First-principles data

Sc2ZnAl (P4/mmm) was studied in GGA-PBEsol, where its ΔH<sub>f</sub> equals -0.44 eV atom⁻¹.